Simulation summary

formula, system, functional, remark, mean length of the bonds involved in the stretch [Å]
(101)-oriented alpha-cristobalite SiO2 with 4.9 Q3 Si-OH surface sites per nm², "band of the Si-O stretch of OH bonded to Mg and Si (3 modes per cell) at the reacting site after the step Mg-O-H* + HfCl4 → Mg-O-HfCl3* + HCl (earlier: MgCp2 binds at O-H and loses Cp as CpH, then H2O replaces the grafted group's Cp with OH, releasing CpH), supercell cross-section 1.6 nm²", rev-vdW-DF2, the product may have lower forms, 1.661